First-principles data

Within HSE06, Hf substituting for Co in B20 CoSi in P213 (6.25% Hf) is found to have a theoretical gap between filled and empty levels of 0.000 eV.
Pt2PdB in Cmcm was studied in PBEsol (remark: without LO-TO splitting), where its highest zone-center phonon equals 515 cm-1.
Within HSE06, the point defect Ga<sub>Pd</sub><sup>0</sup> in GaHfPdRu in I-4m2, no. 119 (32-atom cell) is found to have a density of states within about 0.4 eV of the Fermi level of 0.306 states/eV per atom.
Within PBEsol, a neutral Pd vacancy (site 4 of 5) in ScNbPd14 in P4/mmm (32-atom cell) is found to have a density of states within about 0.4 eV of the Fermi level of 0.987 states/eV per atom.
Cu<sub>4</sub>NbPd in F-43m, no. 216 was studied in rev-vdW-DF2, where its density of states within about 0.4 eV of the Fermi level equals 0.535 states/eV per atom.
A neutral In vacancy (next to 4 As) in In4Ga2PAs5 in C2 (36-atom cell, from the pure elements) was studied in PBEsol, where its formation energy equals 3.01 eV.
Within r²SCAN, a neutral Ir vacancy (site 1 of 3) in Ir5GaAl4 in P4/mmm (40-atom cell) is found to have a mean outward shift of the defect site's first shell of neighbours of -0.122 Å and a largest shift of a host atom of 0.123 Å.
The point defect Si<sub>Sb</sub> in NiPdSb in F-43m, no. 216 (1 in 8) was studied in HSE06 (remark: doubtful: it includes the strain energy of another functional's geometry), where its substitution energy equals 0.70 eV.